monoclinic Nb<sub>2</sub>O<sub>6</sub>Sr / r2SCAN meta-GGA / net magnetization 0.00 μB per atom
Rb2HgSnTe4 (I-42m) / HSE06 hybrid DFT / net magnetization 0.00 μB per atom
BaSe<sub>2</sub>Tl<sub>2</sub> (R-3m) / r2SCAN+rVV10 / net magnetization 0.00 μB per atom
FePZr (Pnma) / r2SCAN meta-GGA / net magnetization 0.00 μB per atom
Hf<sub>5</sub>O<sub>36</sub>Sr<sub>24</sub>Zr (P-3) / r2SCAN0 / net magnetization 0.00 μB per atom
Ni2PtSi4 (R-3m) / r2SCAN meta-GGA / net magnetization 0.00 μB per atom
PrPd3Au2 (P6/mmm) / r2SCAN meta-GGA (remark: 4f moments left out) / net magnetization 0.00 μB per atom
KNb<sub>3</sub>O<sub>8</sub> (Cmcm) / HSE06 hybrid DFT / net magnetization 0.00 μB per atom
MgHgTe2 (R3m) / r2SCAN meta-GGA / net magnetization 0.00 μB per atom
La16Ga15SbO48 (R-3) / HSE06 hybrid DFT / net magnetization 0.00 μB per atom
MgSeO3 (C2/c) / HSE06 hybrid DFT / net magnetization 0.00 μB per atom
SrZn2O3 (Pmn21) / r2SCAN meta-GGA / net magnetization 0.00 μB per atom
chalcopyrite CdGeP<sub>2</sub> (I-42d) / optB86b-vdW / net magnetization 0.00 μB per atom
Nb<sub>2</sub>PtZr<sub>2</sub> (I4/mmm) / r2SCAN meta-GGA / net magnetization 0.00 μB per atom
La3HgO (Imma) / r2SCAN+rVV10 / net magnetization 0.00 μB per atom
CuLi<sub>2</sub>Mg<sub>6</sub> (P-62m) / r2SCAN meta-GGA / net magnetization 0.00 μB per atom
InTe2 (C2/m) / r2SCAN+rVV10 / net magnetization 0.00 μB per atom
Nb<sub>4</sub>O<sub>13</sub>Tl<sub>4</sub> (F-43m) / r2SCAN+rVV10 / net magnetization 0.10 μB per atom
Ti2SiAs3 (P-4m2) / r2SCAN meta-GGA / net magnetization 0.00 μB per atom
CdCl<sub>3</sub>Tl (Pnma) / HSE06+D3 / net magnetization 0.00 μB per atom
Gd3ScO (Pm-3m) / r2SCAN meta-GGA / net magnetization 0.00 μB per atom
Ba2CaO3 (P-3m1) / r2SCAN meta-GGA / net magnetization 0.00 μB per atom
stannite CuZn2GaSe4 (I-42m) / r2SCAN meta-GGA / net magnetization 0.00 μB per atom
CdZn2S3 (C2221) / r2SCAN meta-GGA / net magnetization 0.00 μB per atom
HfMoN2 (R-3m) / HSE06 hybrid DFT / net magnetization 0.00 μB per atom
Bi<sub>23</sub>Ge<sub>2</sub>LuO<sub>40</sub> (P1) / r2SCANh / net magnetization 0.00 μB per atom
Hf<sub>2</sub>Si<sub>2</sub>Zr (Pmc2<sub>1</sub>) / r2SCAN meta-GGA / net magnetization 0.00 μB per atom
CdMg<sub>2</sub>S<sub>3</sub> (Cmc2<sub>1</sub>) / r2SCAN+rVV10 / net magnetization 0.00 μB per atom
Bi<sub>6</sub>O<sub>12</sub>Sb (R-3) / GGA-PBEsol / net magnetization 0.00 μB per atom
Fe<sub>3</sub>GaPt<sub>4</sub> (P4/mmm) / r2SCAN meta-GGA / net magnetization 1.36 μB per atom
Bi<sub>2</sub>NiO<sub>6</sub> (P4<sub>2</sub>/mnm) / r2SCAN+U / net magnetization 0.00 μB per atom
Bi<sub>23</sub>Se<sub>24</sub>TcTe<sub>24</sub> (Cm) / r2SCAN+rVV10 / net magnetization 0.04 μB per atom